amorphous germanium-silicon-tellurium-sulfur (9 at.% Ge, 12 at.% Si, 41 at.% Te and 38 at.% S) | r2SCAN+rVV10 (remark: a learned potential made the glass) | mass per unit volume: 3.911 g/cm3 | E: 16.2 GPa | average coordination number: 2.49 | average distance between bonded atoms: 2.407 Å | formation energy: -0.236 eV atom⁻¹
amorphous arsenic-tellurium-selenium-sulfur (13 at.% As, 15 at.% Te, 41 at.% Se and 31 at.% S) | r2SCAN+rVV10 (remark: a learned potential made the glass) | mass per unit volume: 3.990 g/cm3 | E: 14.4 GPa | average coordination number: 2.16 | average distance between bonded atoms: 2.375 Å | formation energy: 0.0698 eV atom⁻¹
amorphous Zn₁₆.₅Si₁₁W₇.₃Ga₁.₈O₆₃.₃ | r2SCAN+rVV10 (remark: a learned potential made the glass) | mass per unit volume: 4.701 g/cm3 | E: 61.7 GPa | average coordination number of the cations: 4.34 | average distance between bonded atoms: 1.839 Å | formation energy: -2.24 eV atom⁻¹
amorphous As18Ge17Te33Se32 | r2SCAN (remark: a learned potential made the glass) | static dielectric constant ε_0: 15.3
amorphous gallium-germanium-arsenic-sulfur (12 at.% Ga, 33 at.% Ge, 15 at.% As and 40 at.% S) | r2SCAN+D3 (remark: a learned potential made the glass) | formation energy: -0.232 eV atom⁻¹
amorphous Zn₂₈.₁W₈.₁In₂.₄Ga₂O₅₉.₃ | r2SCAN with HSE06's shift (remark: a learned potential made the glass) | n at 633 nm: 2.020
amorphous Si₀.₁₆₇B₀.₃₃₃N₀.₅:H (40 at.% H, 1.727 g/cc) | r2SCAN+rVV10 (remark: a learned potential made the glass) | E: 57.1 GPa | average distance between bonded atoms: 1.551 Å | formation energy: -0.634 eV atom⁻¹ | pressure (−Tr(σ)/3): 1.3 GPa
amorphous Mg₂₀.₉Si₂₀.₉O₄₉.₅N₈.₇ | r2SCAN (remark: a learned potential made the glass) | static dielectric constant ε_0: 8.46
amorphous germanium-antimony-selenium (15 at.% Ge, 35 at.% Sb and 50 at.% Se) | r2SCAN with HSE06's shift (remark: a learned potential made the glass; this method failed a lab check: Tauc gap, between like materials) | computed Tauc optical gap: 0.884 eV
amorphous Si₂₉.₄Al₄.₈O₆₅.₉ | r2SCAN (remark: a learned potential made the glass) | formation energy: -2.923 eV atom⁻¹
amorphous C90B5N5 at 2.846 g/cm³ | r2SCAN+rVV10 (remark: a learned potential made the glass) | E: 538 GPa | average coordination number: 3.55 | average distance between bonded atoms: 1.519 Å | formation energy: 0.562 eV atom⁻¹ | pressure (−Tr(σ)/3): 2.9 GPa
amorphous Ge20Si6Te74 | r2SCAN+rVV10 (remark: a learned potential made the glass) | mass per unit volume: 5.252 g/cm3 | E: 20.3 GPa | average coordination number: 2.56 | average distance between bonded atoms: 2.662 Å | formation energy: 0.0612 eV atom⁻¹